DFT results

gaseous POBr2⁺, singlet, cation of: dibromooxophosphorus
functional: ωB97X-D3(BJ)
vibrational zero-point energy: 0.195 eV